compound	system	functional	remark	coating-induced spin moment change of the ferromagnetic slab [μB per molecule]
adsorbate-free Ni(111) surface	ordered monolayer of the amine C6H7N (R-NH2 → RNH2*, R = phenyl), 3.85 molecules/nm², 2 per cell	optB88-vdW on rev-vdW-DF2 geometries	not checked against measurements; uncertain by about 0.2 μB	-0.2